DFT (PBEsol) gives ScYAl2N4 (Pm) an effective mass of electrons of 0.28 m0. DFT (PBEsol) gives ordered Ga0.25Sc0.5Al0.25N (No. 10) (remark: doubtful) an effective mass of electrons of 0.40 m0. DFT (PBE) predicts that Al1 Ga4 In1 N6 (No. 8) (under +2.25% shear between [100] and [010]) has an effective mass of electrons of 0.16 m0. LDA+U predicts that ordered Zn0.5Cd0.5Se (No. 156) has an effective mass of electrons of 0.08 m0.